| compound | space group | system | method | result |
|---|---|---|---|---|
| MgPb2TeO6 | Fm-3m | +1.5% biaxial strain in the (001) plane | DFT (r2SCAN) | density ρ 8.488 g/cc; mean nearest-neighbour (NN) spacing 2.116 Å; shortest Te–neighbor distance in the first coordination shell 1.913 Å; distance from Te to its farthest first-shell neighbor 1.933 Å; strain perpendicular to the (001) plane -1.195 % |
| InGaNAs | R3m | +2.4% biaxial strain in the (0001) plane, other dimensions held | DFT (PBEsol) | electronic density of states near the Fermi level (within about 0.2 eV) 0.281 states/eV per atom |